{"compound": "Br4CoLiNa", "space_group": "#82", "method": "r²SCAN+U+rVV10", "300 K effective density of valence-band states NV [cm⁻³]": 3.6e+19, "valence-band separation Ev1 − Ev2 within the VBM spin channel [eV]": 0.32, "energy offset to the valence-band maximum of the other spin channel [eV]": 0.27}
{"compound": "ScAgAu", "space_group": "I4mm", "method": "r2SCAN", "elastic stiffness constant C11 [GPa]": 143, "elastic stiffness constant C12 [GPa]": 109, "elastic stiffness constant C13 [GPa]": 82.6, "elastic stiffness constant C33 [GPa]": 204, "elastic stiffness constant C44 [GPa]": 52.6, "elastic stiffness constant C66 [GPa]": 88.6}
{"compound": "AgCrHfS4", "space_group": "Cm", "method": "r2SCAN", "average Bader volume of Ag [Å3]": 18.9, "average Bader volume of Cr [Å3]": 9.8, "average Bader volume of Hf [Å3]": 11.9, "average Bader volume of S [Å3]": 25.3}
{"compound": "C20H20AgF6N4Sb", "space_group": "#82", "method": "r²SCAN + SOC", "magnitude of the valence-band spin splitting [meV]": 3, "spin-splitting energy ΔE (CB) [meV]": 0.00}
{"compound": "Cu2EuS4Si", "space_group": "#121", "method": "r2SCAN", "net spin moment [μB per atom]": 0.88}
{"compound": "Ba2Pd3PtGa4", "space_group": "P-4m2", "method": "r2SCAN", "Ga 4s orbital occupancy per atom": 1.4, "mean energy of the filled gallium 4s states measured from the Fermi level [eV]": -6.23, "Ga 4p orbital occupancy per atom": 2.2, "mean energy of the filled gallium 4p states measured from the Fermi level [eV]": -2.80}
{"compound": "C10H12CuN8O", "space_group": "#2", "method": "r²SCAN+rVV10 shifted to the HSE06 gap", "principal refractive index at 589 nm (5° from a)": 1.66, "refractive index at 589 nm nearly normal to the ac plane": 1.70, "index of refraction at 589 nm for light polarized 4° from the c-axis": 2.09}
{"compound": "Mn3Rh3Se8", "space_group": "#166", "method": "r2SCAN", "average Bader volume of Mn [Å3]": 14.1, "average Bader volume of Rh [Å3]": 15.6, "average Bader volume of Se [Å3]": 25.7}
{"compound": "CrI4K2", "space_group": "#139", "method": "r²SCAN+U+rVV10", "N(EF) [per eV per atom]": 0.10}
{"compound": "Ba2Br2Cu2O11Te4", "space_group": "#2", "method": "r²SCAN+U", "net spin moment [μB per atom]": 0.00}
{"compound": "BaMg3In9", "space_group": "C2/m", "method": "r2SCAN", "Vzz at the Ba nucleus [×10²¹ V/m²]": 1.22, "ηQ(Ba)": 0.43, "magnitude of CQ(Ba) [MHz]": 6.94, "highest Ba NQR frequency [MHz]": 3.58}
{"compound": "C4H8Cl2N8Zn", "space_group": "#2", "method": "r²SCAN+rVV10", "distance between the nearest nitrogen and hydrogen atoms [Å]": 1.01, "distance between the nearest carbon and nitrogen atoms [Å]": 1.17, "distance between the nearest zinc and nitrogen atoms [Å]": 1.94, "distance between the nearest zinc and chlorine atoms [Å]": 2.25}
{"compound": "AuCuO2", "space_group": "#194", "method": "r2SCAN", "abs. cross section per particle volume (small sphere in water, 400–700 nm) [μm²/μm³]": 20, "abs. cross section per particle volume (small sphere in water, 700–1350 nm) [μm²/μm³]": 13}
{"compound": "AcBiCr2O6", "space_group": "#146", "method": "r²SCAN+U", "Bi 6s orbital occupancy per atom": 1.8, "centre of gravity of the occupied Bi 6s states with respect to the top of the valence band [eV]": -8.90, "Bi 6p orbital occupancy per atom": 1.3, "centre of gravity of the occupied Bi 6p states with respect to the top of the valence band [eV]": -4.07, "Cr 3d orbital occupancy per atom": 4.1, "centre of gravity of the occupied Cr 3d states with respect to the top of the valence band [eV]": -2.30}
{"compound": "CoHfNiZr", "space_group": "#216", "method": "r2SCAN", "Hf 5d orbital occupancy per atom": 3.1, "mean energy of the filled hafnium 5d states measured from the Fermi level [eV]": -2.46, "Zr 4d orbital occupancy per atom": 3.2, "mean energy of the filled zirconium 4d states measured from the Fermi level [eV]": -2.47, "Co 3d orbital occupancy per atom": 7.8, "mean energy of the filled cobalt 3d states measured from the Fermi level [eV]": -2.40}
{"compound": "columbite magnesium niobate", "method": "r2SCAN", "elastic stiffness constant C11 [GPa]": 238, "elastic stiffness constant C12 [GPa]": 109, "elastic stiffness constant C13 [GPa]": 120, "elastic stiffness constant C22 [GPa]": 219, "elastic stiffness constant C23 [GPa]": 84.6, "elastic stiffness constant C33 [GPa]": 274}